First-principles data

Calculations on BiAl2As (P-4m2) with LDA (remark: without LO-TO splitting) yield a highest optical phonon frequency at Γ of 346 cm^-1. Calculations on MgGeN2 (R3m) (at 15 GPa) with PBEsol yield a unit-cell parameter a of 3.110 Å, a cell parameter along the c axis of 15.79 Å, a theoretical density of 4.705 g/cm3, a mean distance to the closest neighbouring atom of 1.844 Å and a relative volume change of -8.352 %. In experiments on MgGeN2 (Pna21) at ambient pressure, the density is 4.41 g/cm³ (X-ray density, X-ray powder diffraction). With PBEsol+D3(BJ), we obtain for ZnCdMg2Se4 (Cm) an average volume per atom of 25.3 Å^3/atom. Calculations on GaInN2 (Cm) (-0.5% uniaxial strain along [010]) with SevenNet-l3i5 (machine-learned potential) yield a strain energy of 0.193 meV/atom and a uniaxial stress (tension positive) of -0.894 GPa. Calculations on PdNi2PtGe2Si2 (Pm) (on the lattice of PtCoNi2Ge2Si2) with rSCAN yield an electronic DOS in a window of about ±0.2 eV centered on the Fermi energy of 0.225 states/eV per atom. With vdW-DF-cx, we obtain for CrMoW2N4 (P-3m1) (-1% uniaxial strain along [0001]) (remark: doubtful: the average over energy may be far from the value at the Fermi level itself, and can even change the other way) an electronic DOS in a window of about ±0.2 eV centered on the Fermi energy of 0.460 states/eV per atom. With HSE06, we obtain for TiSc2PbO6 (R32) (at 6 GPa) a computed min. direct gap of 2.864 eV. With r2SCAN, we obtain for YAlN2 (R-3m) a computed min. direct gap of 2.537 eV. With revPBE+D3(BJ), we obtain for a freestanding sheet of Bi5SbSeTe8 (-1% biaxial strain in its plane) a harmonic average of the effective mass of holes over crystal directions of 0.663 mₑ. With PBE, we obtain for Fe2BiScO6 (R3) an average volume per atom of 11.9 Å^3/atom. With PBE, we obtain for hexagonal niobium diboride (at 2.5 GPa) an electronic DOS in a window of about ±0.2 eV centered on the Fermi energy of 0.341 states/eV per atom, an average Fermi velocity of 8.196 10⁵ m/s, an unscreened plasma energy averaged over polarisation directions of 8.457 eV, a basal-plane Drude plasma energy ħω_p of 8.349 eV, a Drude plasma energy ħω_p along the c axis of 8.671 eV and a bulk resistivity × MFP, directional mean of 6.033 10⁻¹⁶ Ω m². With PBE, we obtain for Ni2Fe2Mn (P4/mmm) (-2.25% uniaxial strain along [001]) (remark: doubtful) a magnetic moment per atom of 1.34 μ_B/atom. Calculations on In2SeS (R3m) with vdW-DF-cx yield a ΔE_f of -0.53 eV per atom. Calculations on antimony sulfide bromide (Pnma) (-1.2% biaxial strain in the (100) plane) with LDA yield an electron effective mass m* of 0.31 mₑ. With HSE06, we obtain for rock-salt zirconium(III) nitride (Fm-3m) a computed energy band gap of 0.00 eV. Measurements on it find a band gap of 0 eV (NaCl type, a metal, no gap). Calculations on SnHfSr3O7 (I4mm) (+2.25% biaxial strain in the (001) plane) with revPBE yield a harmonic average of the effective mass of holes over crystal directions of 1.401 mₑ.